r²SCAN predicts that rhombohedral Be$_{2}$Zn$_{3}$S$_{5}$ in #160 (at a pressure of 2.5 GPa) has a hole effective mass (harmonic mean over directions) of 0.522 m0.
LDA+U predicts that monoclinic C$_{5}$FeO$_{5}$ in #15 (at a pressure of 3 GPa) (remark: doubtful) has a hole effective mass (harmonic mean over directions) of 4.614 m0.
MS2 predicts that monoclinic Ca$_{3}$WO$_{6}$ in #14 (+2.4% uniaxial deformation along [100], cell otherwise fixed) (remark: doubtful) has a hole effective mass (harmonic mean over directions) of 4.191 m0.
r²SCAN gives BaPbHgO2Cl2 in Cm (on the lattice of BaPbHgO2Br2) (remark: doubtful) a hole effective mass (harmonic mean over directions) of 2.471 m0.